crystal  case  theory  remark  result
bond-breaking step CH3CH2I* → CH2CH2I* + hydrogen adatom on rhodium (111) with a preadsorbed PF3 density of 3.0 nm⁻²  simulation cell of 1.01 nm² in the surface plane  harmonic transition-state theory on optB88-vdW//rev-vdW-DF2  the same calculation in rev-vdW-DF2 missed its lab check on clean surfaces' barriers; further bonds break past the saddle  log10(kf/s⁻¹) at 200 °C 3.0; log10(kf/s⁻¹) at 300 °C 4.6; log10(kf/s⁻¹) at 400 °C 5.8
reaction HF* → F* + H* on Si-terminated ZrSi2(021) (axes c < a < b)  -  harmonic transition-state theory on RPBE//rev-vdW-DF2  -  log10(kf/s⁻¹) at 200 °C 12.9; log10(kf/s⁻¹) at 300 °C 12.9; log10(kf/s⁻¹) at 400 °C 12.8; log10 of the reverse rate constant in s⁻¹ at 300 °C, per site at unit coverages 0.3; base-10 logarithm of the reactive sticking coefficient at 300 °C -1.0
reaction Al(C2H5)(acac)* → Al(acac)* + C2H5* on Al-terminated NiAl(100)  acac: acetylacetonate  harmonic transition-state theory on r²SCAN+rVV10//rev-vdW-DF2  the same calculation in rev-vdW-DF2 missed its lab check on barriers; the barrier may be far too high, as the top wasn't joined to the reactant; no saddle, as the path falls straight to the products  log10(kf/s⁻¹) at 200 °C 0.0; log10(kf/s⁻¹) at 300 °C 2.3; log10(kf/s⁻¹) at 400 °C 3.9; log10 of the reverse rate constant in s⁻¹ at 300 °C, per site at unit coverages 6.9
reaction HfCpCl* → HfCl* + (Cp)* on Hf/N-terminated HfN(100)  -  harmonic transition-state theory on rev-vdW-DF2  this method missed its lab check on barriers; only an estimate, as no saddle converged  log10(kf/s⁻¹) at 200 °C -7.1; log10(kf/s⁻¹) at 300 °C -3.4; log10(kf/s⁻¹) at 400 °C -0.8; log10 of the reverse rate constant in s⁻¹ at 300 °C, per site at unit coverages 6.7
formation of cyclo[C(CH2C)CHCHCHCH]* and O* from cyclo[C(CH2CO)CHCHCHCH]* on the Ir(100) facet  -  harmonic transition-state theory on r²SCAN+rVV10//rev-vdW-DF2  the same calculation in rev-vdW-DF2 missed its lab check on barriers  log10(kf/s⁻¹) at 200 °C 4.0; log10(kf/s⁻¹) at 300 °C 5.5; log10(kf/s⁻¹) at 400 °C 6.6; log10 of the reverse rate constant in s⁻¹ at 300 °C, per site at unit coverages 4.8
the reaction CH3CH(CH3)OH* → CH3CH(CH2)OH* + H* on Ru(0001) precovered with 2.9 PF3 per nm²  1.02 nm² cell  harmonic transition-state theory on rev-vdW-DF2  this method missed its lab check on clean surfaces' barriers; may be too fast, as any rise to the separated fragments isn't counted  log10(kf/s⁻¹) at 200 °C 7.1; log10(kf/s⁻¹) at 300 °C 7.9; log10(kf/s⁻¹) at 400 °C 8.5
*(CH3)2NNH2 → *CH3N(CH2)NH2 + *H over Ni(111)  -  harmonic transition-state theory on optB88-vdW//rev-vdW-DF2  the same calculation in rev-vdW-DF2 missed its lab check on barriers  log10(kf/s⁻¹) at 200 °C 5.7; log10(kf/s⁻¹) at 300 °C 7.0; log10(kf/s⁻¹) at 400 °C 8.0; log10 of the reverse rate constant in s⁻¹ at 300 °C, per site at unit coverages 6.4; base-10 logarithm of the reactive sticking coefficient at 300 °C 0.0
decomposition of adsorbed SiI3N(C(CH3)(NCH(CH3)2))(CH(CH3)2) to adsorbed SiI2N(C(CH3)(NCH(CH3)2))(CH(CH3)2) and an adsorbed iodine atom on the Co/Si-terminated (110) surface of CoSi2  -  harmonic transition-state theory on r²SCAN+rVV10//rev-vdW-DF2  the same calculation in rev-vdW-DF2 missed its lab check on barriers; a lower, chelated state may have been missed; further bonds break past the saddle  log10(kf/s⁻¹) at 200 °C 9.7; log10(kf/s⁻¹) at 300 °C 10.4; log10(kf/s⁻¹) at 400 °C 10.8
reaction SiH4* + Cl* → SiH3* + HCl* on Si-terminated MnP-type RhSi(011) (axes b < a < c) precovered with 8.8 Cl per nm²  simulation cell of 1.58 nm² in the surface plane  harmonic transition-state theory on optB88-vdW//rev-vdW-DF2  the same calculation in rev-vdW-DF2 missed its lab check on clean surfaces' barriers; DFT didn't follow the whole path  base-10 logarithm of the per-site forward rate constant in s⁻¹ at 200 °C and unit coverages -1.3; base-10 logarithm of the per-site forward rate constant in s⁻¹ at 300 °C and unit coverages 0.8; base-10 logarithm of the per-site forward rate constant in s⁻¹ at 400 °C and unit coverages 2.3; log10 of the reverse rate constant in s⁻¹ at 300 °C, per site at unit coverages 1.2
SiCl2(ads) → SiCl(ads) + Cl(ads) on HfSi(210) (Si termination, b < c < a setting)  -  harmonic transition-state theory on RPBE//rev-vdW-DF2  -  log10(kf/s⁻¹) at 200 °C 11.7; log10(kf/s⁻¹) at 300 °C 11.9; log10(kf/s⁻¹) at 400 °C 12.0; log10 of the reverse rate constant in s⁻¹ at 300 °C, per site at unit coverages 8.1; base-10 logarithm of the reactive sticking coefficient at 300 °C 0.0
elementary reaction SiH4* → SiH3* + H* on Si-terminated WSi2(112) (tetragonal phase) at a preadsorbed Si coverage of 14.5 nm⁻²  simulation cell of 1.24 nm² in the surface plane  harmonic transition-state theory on optB88-vdW//rev-vdW-DF2  the same calculation in rev-vdW-DF2 missed its lab check on clean surfaces' barriers; the surface itself rearranges; the layer rearranges into a lower form than its reference; an adsorbed state may be short-lived; the search may have missed a lower arrangement of the layer  log10(kf/s⁻¹) at 200 °C 6.9; log10(kf/s⁻¹) at 300 °C 7.6; log10(kf/s⁻¹) at 400 °C 8.1
SiClI2* → SiI2* + Cl* on Si/Ti-terminated Ti5Si3(0001)  -  harmonic transition-state theory on rev-vdW-DF2  this method missed its lab check on barriers; the program warned about an electronic state; an earlier saddle may be higher; further bonds break past the saddle  log10(kf/s⁻¹) at 200 °C 10.9; log10(kf/s⁻¹) at 300 °C 11.3; log10(kf/s⁻¹) at 400 °C 11.5; log10 of the reverse rate constant in s⁻¹ at 300 °C, per site at unit coverages -1.6
the reaction MoBr4* → MoBr3* + Br* on Si-terminated tetragonal MoSi2(112) precovered with 4.0 N(CH3)2 per nm²  1.24 nm² cell  harmonic transition-state theory on r²SCAN+rVV10//rev-vdW-DF2  the same calculation in rev-vdW-DF2 missed its lab check on clean surfaces' barriers; an adsorbed state may be short-lived; the surface itself rearranges; the layer rearranges into a higher form than its reference, and a lower one may exist; the path may rise further; only an estimate, as no saddle converged; may be too fast, as any rise to the separated fragments isn't counted  log10(kf/s⁻¹) at 200 °C -0.5; log10(kf/s⁻¹) at 300 °C 1.3; log10(kf/s⁻¹) at 400 °C 2.5
the reaction AlH2(N(CH3)2)* → AlH2* + N(CH3)2* on Al/Cu-terminated η2-CuAl(001) (axes b < c < a)  -  harmonic transition-state theory on RPBE//rev-vdW-DF2  -  log10(kf/s⁻¹) at 200 °C 2.9; log10(kf/s⁻¹) at 300 °C 4.7; log10(kf/s⁻¹) at 400 °C 6.0; log10 of the reverse rate constant in s⁻¹ at 300 °C, per site at unit coverages 7.9; base-10 logarithm of the reactive sticking coefficient at 300 °C -0.4
surface decomposition of Al(CH2CHCH2)I* to Al(CH2CHCH2)* + I* on the Al termination of Ni2Al3(10-11)  -  harmonic transition-state theory on optB88-vdW//rev-vdW-DF2  the same calculation in rev-vdW-DF2 missed its lab check on barriers  log10(kf/s⁻¹) at 200 °C 10.6; log10(kf/s⁻¹) at 300 °C 10.9; log10(kf/s⁻¹) at 400 °C 11.1; log10 of the reverse rate constant in s⁻¹ at 300 °C, per site at unit coverages 10.2
Mo(acac)2* → Mo(CH3C(O)CHC(CH2)O)(acac)* + H* on Mo(111)  acac: acetylacetonate  harmonic transition-state theory on r²SCAN+rVV10//rev-vdW-DF2  the same calculation in rev-vdW-DF2 missed its lab check on barriers  log10(kf/s⁻¹) at 200 °C 6.3; log10(kf/s⁻¹) at 300 °C 7.5; log10(kf/s⁻¹) at 400 °C 8.4; log10 of the reverse rate constant in s⁻¹ at 300 °C, per site at unit coverages 2.8
fragmentation of surface-bound SiH2N(CH3)2 into N(CH3)2 and SiH2 adsorbates on NiSi(010) (Ni and Si in the terminating layer, unit cell edges b < a < c)  -  harmonic transition-state theory on rev-vdW-DF2  this method missed its lab check on barriers  log10(kf/s⁻¹) at 200 °C 11.1; log10(kf/s⁻¹) at 300 °C 11.4; log10(kf/s⁻¹) at 400 °C 11.7; log10 of the reverse rate constant in s⁻¹ at 300 °C, per site at unit coverages 9.9
reaction Al(CH3)2Cl* → Al(CH3)2* + Cl* on Al-terminated γ-TiAl(110) precovered with 8.8 CH3 per nm²  simulation cell of 1.37 nm² in the surface plane  harmonic transition-state theory on rev-vdW-DF2  this method missed its lab check on clean surfaces' barriers; the surface itself rearranges; the layer rearranges into a lower form than its reference; an adsorbed state may be short-lived; the layer has a lower arrangement that the search missed; the barrier may be too high, as the path starts above the reactants' lowest state; the saddle has no imaginary mode on a rigid slab; counts from the reactant's rearranged layer; the top may be too high, as its layer is in a higher form than the reactant's; the search may have missed a lower arrangement of the layer; may include a further rebuilding of the surface; the layer is metastable; may be too fast, as any rise to the separated fragments isn't counted  log10(kf/s⁻¹) at 200 °C -0.5; log10(kf/s⁻¹) at 300 °C 1.8; log10(kf/s⁻¹) at 400 °C 3.5
SiHCl3* → SiCl3* + H* on Si-terminated C54-TiSi2(111) with preadsorbed CH3 at 8.8 nm⁻²  simulation cell of 1.36 nm² in the surface plane  harmonic transition-state theory on optB88-vdW//rev-vdW-DF2  the same calculation in rev-vdW-DF2 missed its lab check on clean surfaces' barriers; the surface itself rearranges; the barrier may be too high, as the path starts above the reactants' lowest state; the layer rearranges into a higher form than its reference, and a lower one may exist; may include a further rebuilding of the surface; a lower path, on which other bonds change too, may exist; the barrier may be too low, as DFT didn't follow the whole path; may be too fast, as any rise to the separated fragments isn't counted  log10(kf/s⁻¹) at 200 °C -3.8; log10(kf/s⁻¹) at 300 °C -0.9; log10(kf/s⁻¹) at 400 °C 1.2
reaction Al(iPr-amd)(C2H5)* → Al(iPr-amd)* + C2H5* on Al/Cu-terminated θ-CuAl2(101)  iPr-amd: N,N'-diisopropylacetamidinate  harmonic transition-state theory on RPBE//rev-vdW-DF2  -  log10(kf/s⁻¹) at 200 °C 8.7; log10(kf/s⁻¹) at 300 °C 9.5; log10(kf/s⁻¹) at 400 °C 10.1; log10 of the reverse rate constant in s⁻¹ at 300 °C, per site at unit coverages 6.4
dissociation of adsorbed Si3H8 into SiH3SiH2SiH2* and H* on the Co/Si-terminated (100) surface of CoSi at an EtCp precoverage of 1.9 nm⁻²  simulation cell of 1.56 nm² in the surface plane  harmonic transition-state theory on optB88-vdW//rev-vdW-DF2  the same calculation in rev-vdW-DF2 missed its lab check on clean surfaces' barriers; it may split as it lands; the barrier may be too low, as DFT didn't follow the whole path  log10(kf/s⁻¹) at 200 °C 9.0; log10(kf/s⁻¹) at 300 °C 9.8; log10(kf/s⁻¹) at 400 °C 10.4
surface reaction H2O(ads) + O(ads) → 2 OH(ads) on Al/Ru-terminated RuAl(110)  -  harmonic transition-state theory on r²SCAN+rVV10//rev-vdW-DF2  the same calculation in rev-vdW-DF2 missed its lab check on barriers; the slab's lower magnetic state isn't used  base-10 logarithm of the per-site forward rate constant in s⁻¹ at 200 °C and unit coverages 9.5; base-10 logarithm of the per-site forward rate constant in s⁻¹ at 300 °C and unit coverages 9.9; base-10 logarithm of the per-site forward rate constant in s⁻¹ at 400 °C and unit coverages 10.1; log10 of the reverse rate constant in s⁻¹ at 300 °C, per site at unit coverages 8.4
reaction of adsorbed Pt(acac) with adsorbed O to give adsorbed Pt(CH3C(O)CHC(CH2)O) and adsorbed OH on Pt(111)  acac: acetylacetonate  harmonic transition-state theory on optB88-vdW//rev-vdW-DF2  the same calculation in rev-vdW-DF2 missed its lab check on barriers; the barrier may be too low, as DFT didn't follow the whole path  base-10 logarithm of the per-site forward rate constant in s⁻¹ at 200 °C and unit coverages 0.5; base-10 logarithm of the per-site forward rate constant in s⁻¹ at 300 °C and unit coverages 2.3; base-10 logarithm of the per-site forward rate constant in s⁻¹ at 400 °C and unit coverages 3.6; log10 of the reverse rate constant in s⁻¹ at 300 °C, per site at unit coverages 2.6
reaction Al(CH3)* → Al* + CH3* on Al/Co-terminated CoAl(110) precovered with 7.7 Al(CH3) per nm²  simulation cell of 0.91 nm² in the surface plane  harmonic transition-state theory on rev-vdW-DF2  this method missed its lab check on clean surfaces' barriers; no saddle, and the path may rise further  log10(kf/s⁻¹) at 200 °C -10.8; log10(kf/s⁻¹) at 300 °C -6.4; log10(kf/s⁻¹) at 400 °C -3.2; log10 of the reverse rate constant in s⁻¹ at 300 °C, per site at unit coverages 9.9
Ta(CH3)2(NH)Cl2* → Ta(CH3)(NH)Cl2* + CH3* on the N-terminated ε-TaN(10-11) surface  -  harmonic transition-state theory on r²SCAN+rVV10//rev-vdW-DF2  the same calculation in rev-vdW-DF2 missed its lab check on barriers  log10(kf/s⁻¹) at 200 °C 5.5; log10(kf/s⁻¹) at 300 °C 6.9; log10(kf/s⁻¹) at 400 °C 7.9
reaction SiI* + H* → HI* + Si* on Si-terminated NiSi2(111) precovered with 15.6 Si per nm²  simulation cell of 1.15 nm² in the surface plane  harmonic transition-state theory on r²SCAN+rVV10//rev-vdW-DF2  the same calculation in rev-vdW-DF2 missed its lab check on clean surfaces' barriers; the surface itself rearranges; no saddle, and the path may rise further  base-10 logarithm of the per-site forward rate constant in s⁻¹ at 200 °C and unit coverages -5.2; base-10 logarithm of the per-site forward rate constant in s⁻¹ at 300 °C and unit coverages -2.0; base-10 logarithm of the per-site forward rate constant in s⁻¹ at 400 °C and unit coverages 0.2
reaction Al(N(CH3)2)2* + ZrF4* → Al(N(CH3)2)2F* + ZrF3* on Al-terminated D023-ZrAl3(110)  -  harmonic transition-state theory on rev-vdW-DF2  this method missed its lab check on barriers  base-10 logarithm of the per-site forward rate constant in s⁻¹ at 200 °C and unit coverages 4.1; base-10 logarithm of the per-site forward rate constant in s⁻¹ at 300 °C and unit coverages 5.7; base-10 logarithm of the per-site forward rate constant in s⁻¹ at 400 °C and unit coverages 6.8; log10 of the reverse rate constant in s⁻¹ at 300 °C, per site at unit coverages 9.2
reaction Co(EtCp)2* + H* → Co(EtCp)* + EtCpH* on Co(0001)  EtCpH: 1-ethylcyclopentadiene  harmonic transition-state theory on optB88-vdW//rev-vdW-DF2  the same calculation in rev-vdW-DF2 missed its lab check on barriers; the path may rise further; an H atom lies under the surface at this top, so a lower path may exist; only an estimate, as no saddle converged  base-10 logarithm of the per-site forward rate constant in s⁻¹ at 200 °C and unit coverages -1.4; base-10 logarithm of the per-site forward rate constant in s⁻¹ at 300 °C and unit coverages 1.0; base-10 logarithm of the per-site forward rate constant in s⁻¹ at 400 °C and unit coverages 2.7; log10 of the reverse rate constant in s⁻¹ at 300 °C, per site at unit coverages -5.2
reaction AlH3(N(CH3)3)* → AlH2(N(CH3)3)* + H* on Al-terminated Al3Ti(110) precovered with 17.1 Al per nm²  simulation cell of 1.4 nm² in the surface plane  harmonic transition-state theory on r²SCAN+rVV10//rev-vdW-DF2  the same calculation in rev-vdW-DF2 missed its lab check on clean surfaces' barriers; the saddle has no imaginary mode on a rigid slab; may be too fast, as any rise to the separated fragments isn't counted  log10(kf/s⁻¹) at 200 °C 10.0; log10(kf/s⁻¹) at 300 °C 10.6; log10(kf/s⁻¹) at 400 °C 11.0; base-10 logarithm of the reactive sticking coefficient at 300 °C 0.0